At the PET-MAD-S 1.6 (machine-learned potential) level, BaPtGa3 (I4mm, #107) shows a lowest optical phonon at the zone centre (negative if imaginary) of 76.92 cm⁻¹.

At the HSE06 level, the (100) Rh3Ni surface (I4/mmm, #139) (3.7 Å thick layer) (remark: doubtful: it includes the strain energy of another functional's geometry) shows a surface energy of 2.08 J/m2.